DFT results

Calculations on Sc3In2Ga3 (space group P-6m2) with MS2 (remark: doubtful: it includes the strain energy of another functional's geometry) yield a formation energy of -0.33 eV atom⁻¹.
With PBE+D3(BJ), we obtain for a sheet of TeCrO6 (space group Pm) (1 layer) a formation energy of -1.01 eV atom⁻¹.
Calculations on ferroelectric lithium tantalate (space group R3c) with revPBE (remark: doubtful: it includes the strain energy of another functional's geometry) yield a formation energy of -2.65 eV atom⁻¹. In experiments on it, the formation enthalpy is -1419.2 kJ/mol (hexagonal, 298 K).
With GGA-PBEsol, we obtain for ZrTi3Si4 (space group Pm) a formation energy of -0.87 eV atom⁻¹.